Simulation summary

[RPBE//rev-vdW-DF2] CH3C(CH2)N + O → CH3C(CH)N + OH reaction with all species adsorbed on Mo(321): E_a relative to separately adsorbed reactants = 1.00 eV
[optB88-vdW//rev-vdW-DF2] reaction Ru(dmpd)2* + H* → Ru(dmpd)* + Hdmpd* on Ru(0001) precovered with 10.1 H per nm², 1.59 nm² cell, Hdmpd: 2,4-dimethyl-1,3-pentadiene, dmpd: 2,4-dimethylpentadienyl (remark: the same calculation in rev-vdW-DF2 missed its lab check on clean surfaces' barriers; the search may have missed a lower arrangement of the layer; the path may rise further; the barrier may be too low, as DFT didn't follow the whole path; a lower path may have been missed; only an estimate, as no saddle converged): E_a relative to separately adsorbed reactants = 1.38 eV